HSE06 ΔSCF on r²SCAN geometries gives amorphous gallium zinc oxide with an atomic Ga:Zn ratio of 1:5 (no defects, quench #3) (remark: such values missed their lab check; a learned potential made the glass) a change in the mean binding-energy difference O 1s less Ga 2p (relative to crystalline β-Ga2O3) of -0.24 eV and a change in the mean binding-energy difference O 1s less Zn 2p (relative to crystalline ZnO) of -0.26 eV. optB88-vdW//rev-vdW-DF2 predicts that the reaction Co(iPr-amd)2* → Co(CH3CH(CH2)NC(CH3)NCH(CH3)CH3)(iPr-amd)* + H* on Co/Si-terminated CoSi(100) precovered with 3.8 I per nm² (1.56 nm² cell, iPr-amd: N,N'-diisopropylacetamidinate) (remark: the same calculation in rev-vdW-DF2 missed its lab check on clean surfaces' barriers; the barrier may be too high, as the path starts above the reactants' lowest state; the search may have missed a lower arrangement of the layer; any barrier to entering the layer is left out) has an energy of the transition state relative to the gas-phase reactant of -1.36 eV. DFT (PBEsol) gives wz-AlN:Mg,Ti with 16.7% Mg and 16.7% Ti as percentages of all cation sites (biaxially strained (0%) (0001) film, single Al₃₂Mg₈Ti₈N₄₈ SQS, coherent polarization reversal through the layered hexagonal phase) (remark: the same calculation in r2SCAN+rVV10 missed its lab check; real films switch at far lower fields) an intrinsic coercive field from the path's steepest slope (forward) of 21.9 MV/cm and an intrinsic coercive field from the path's steepest slope (backward) of 21.4 MV/cm. HSE06 on r²SCAN geometries gives an In atom (bonded to 6 O at 2.14 to 2.52 Å) in amorphous oxide with a metal composition of In:Ga:Zn = 1:1:4 (no defects, quench #6) (remark: such values missed their lab check, which had only other elements; a learned potential made the glass) a quadrupole coupling C_Q of ¹¹⁵In of 203 MHz.